Task: estimate the HSE06 hybrid DFT result for the point defect Zn(Cu) in Rh₂Cu [P3̄m1] (1/9 substitution).
Answer: DOS within ~0.4 eV of EF 0.779 states/eV per atom